DFT results

DFT-PBEsol predicts that a (1 0 0)-oriented ordered In0.2Al0.8P0.6As0.4 surface (Imm2) (4.0 Å slab) has an E_vac − E_VBM of 5.6 eV. DFT-PBEsol predicts that Nb5Se2S2 (C2/m) has an electronic density of states near the Fermi level (within about 0.2 eV) of 0.531 states/eV per atom.